bixbyite In2O3 (Ia-3), Be on In's site, C2-symmetric In site, charge +3, Be relaxed off the site, no free-carrier scattering, 1e20 defects/cm³ by PBEsol (partly with r2SCAN force constants) + T-matrix and Boltzmann transport (remark: the same calculation in r2SCAN missed its lab check on dopants that give free carriers; the defect's scattering is probably a little low) -> lattice thermal conductivity κ_L at room temperature including only the force-constant perturbation of the defect 9.52 W/mK
SiC (silicon carbide) (P6₃mc, No. 186), Si primary knock-on atom (PKA), 4H polytype, on one of the polytype's inequivalent sites, bonded to 4 C, 192-atom cell at 0 K, kicked about 3° off [11-20], 37° from pointing at a bonded neighbour, on a line that passes 0.2 Å from the Si atom 3.1 Å ahead by r2SCAN molecular dynamics (remark: not checked against measurements; from the kinematics of one head-on collision with a free atom) -> kinematic threshold energy E_th of incident Xe ions for any lasting lattice damage 92.7 eV, E_min of electrons to transfer E_d (any surviving defect) 471 keV